First-principles data

AgCuHgGeTe4 [I-4], interstitial Be; the study of a defect (r²SCAN, against HSE06's band edges); ΔH$_f$ of the defect at E$_F$ = E$_{VBM}$ + E$_g$/2 in its most favorable growth limit 1.56 eV; ΔE$_f$ of the interstitial (E$_F$ at mid-gap, μ of the pure element) 0.77 eV
Al2Si2O7 [C2/c], interstitial Mn; the study of a defect (r²SCAN, against HSE06's band edges); ΔH$_f$ of the defect at E$_F$ = E$_{VBM}$ + E$_g$/2 in its most favorable growth limit 2.16 eV; ΔE$_f$ of the interstitial (E$_F$ at mid-gap, μ of the pure element) 2.13 eV
SnSi$_2$O$_6$ [C2/c, no. 15], interstitial F atom (F$_\text{i}$); the study of a defect (r²SCAN, against HSE06's band edges, with one trapped carrier's self-interaction removed); ΔH$_f$ of the defect at E$_F$ = E$_{VBM}$ + E$_g$/2 in its most favorable growth limit 2.34 eV; ΔE$_f$ of the interstitial (E$_F$ at mid-gap, μ of the pure element) -0.20 eV
BaMgO$_2$ [P3$_1$21, no. 152], interstitial Na atom (Na$_\text{i}$); the study of a defect (r²SCAN, against HSE06's band edges); ΔH$_f$ of the defect at E$_F$ = E$_{VBM}$ + E$_g$/2 in its most favorable growth limit -0.14 eV; ΔE$_f$ of the interstitial (E$_F$ at mid-gap, μ of the pure element) -0.14 eV
Mg$_2$ZnO$_3$ [P-3m1, no. 164], O vacancy (V$_\text{O}$); the study of a defect (r²SCAN, against HSE06's band edges); ΔH$_f$ of the defect at E$_F$ = E$_{VBM}$ + E$_g$/2 in its most favorable growth limit 1.71 eV
zinc monoxide (ZnO), interstitial N atom (N$_\text{i}$); the study of a defect (r²SCAN, against HSE06's band edges); ΔH$_f$ of the defect at E$_F$ = E$_{VBM}$ + E$_g$/2 in its most favorable growth limit 4.68 eV; ΔE$_f$ of the interstitial (E$_F$ at mid-gap, μ of the pure element) 3.65 eV
M-YTaO4 [C2/c], interstitial P; the study of a defect (r²SCAN, against HSE06's band edges); ΔH$_f$ of the defect at E$_F$ = E$_{VBM}$ + E$_g$/2 in its most favorable growth limit 3.00 eV; ΔE$_f$ of the interstitial (E$_F$ at mid-gap, μ of the pure element) 2.75 eV
Bi4As2Se3 [P-3m1], interstitial Al; the study of a defect (r²SCAN+rVV10, against HSE06's band edges); ΔH$_f$ of the defect at E$_F$ = E$_{VBM}$ + E$_g$/2 in its most favorable growth limit -0.02 eV; ΔE$_f$ of the interstitial (E$_F$ at mid-gap, μ of the pure element) -1.55 eV